TiIr3 on InGaAs2(001) by r2SCAN with HSE06 band edges (remark: this method failed its lab check) -> n-type Schottky barrier -0.20 eV, p-type Schottky barrier 0.72 eV
KPrTe₂(10-11)/MgPdF₆(11-20) stack by r2SCAN+rVV10 -> interfacial work of separation 2.75 J/m2, closest atomic contact across the interface 2.26 Å, potential step due to the interface dipole -4.66 eV
CuS₂(100)/Cu₂ZnGeSe₄(001) stack by r2SCAN+rVV10 -> closest atomic contact across the interface 2.24 Å, potential step due to the interface dipole 0.35 eV
largely disordered Zr₃Ir on amorphous HfO₂, with 7 interfacial O atoms per nm² by r2SCAN with HSE06 band edges (remark: a learned potential made the glass; doubtful) -> p-type Schottky barrier 4.435 eV
Sc₅Si₃/BAs(001) interface by r2SCAN -> energy per unit interface area 0.08 J/m2
Ag(001) coating on orthorhombic perovskite-type NaTaO₃(010) by r2SCAN+rVV10 -> interfacial distance 2.22 Å
Cmcm TaB(001) on P-4m2 InGaSb2(100) [zincblende (110)] by r2SCAN+rVV10 with HSE06 band edges (remark: this method failed a lab check: a barrier's change between two metals on one substrate) -> n-type Schottky barrier 0.37 eV, p-type Schottky barrier -0.26 eV
amorphous La₀.₉Ca₀.₁O₁.₄₅/Si by r2SCAN (remark: a learned potential made the glass; this method failed its lab check) -> density of the dielectric 5.599 g/cm³, relative permittivity of the insulating film at optical frequencies 4.005
CoSi₂/Si(110) interface, with Er segregated at the interface by r2SCAN -> energy per unit interface area 0.62 J/m2
AuSn(10-11)/CaO₂(001) stack by r2SCAN+rVV10 (remark: this method failed a lab check: work of separation) -> interfacial work of separation 1.64 J/m2
TaC(100) on a HgCdTe₂(001) [zincblende (100)] substrate by r2SCAN+rVV10 with HSE06 band edges (remark: this method failed a lab check: a barrier's change between two metals on one substrate) -> n-type Schottky barrier 0.02 eV, p-type Schottky barrier 0.41 eV
NiAl(110) coating on scheelite-type LiYF₄(112) by r2SCAN+rVV10 -> interfacial distance 1.99 Å
Sc₅Si₃/AlN(10-10) interface by r2SCAN with HSE06 band edges (remark: this method failed its lab check) -> n-type Schottky barrier 1.66 eV, p-type Schottky barrier 3.95 eV
Pd(111) on a BaSiF₆(11-20) substrate by r2SCAN+rVV10 with HSE06 band edges (remark: this method failed a lab check: a barrier's change between two metals on one substrate) -> n-type Schottky barrier 4.82 eV, p-type Schottky barrier 5.50 eV
NbRh₃/InGaP₂(001) interface by r2SCAN with HSE06 band edges (remark: this method failed its lab check) -> n-type Schottky barrier 0.52 eV, p-type Schottky barrier 1.22 eV
P42/mnm SnO2(100) on P4/nmm LaOF(100) by r2SCAN+rVV10 with HSE06 band edges -> VBO (SnO₂ − LaOF) -0.67 eV, CBO (SnO₂ − LaOF) -4.21 eV